crystal & space group & method & remark & ΔE_mix vs. P21/m AuSb and P21/m AuIn [meV per atom] \\
\hline
Au4InSb3 & Cm & RPA@r²SCAN & doubtful: it includes the strain energy of another functional's geometry & 5.402 \\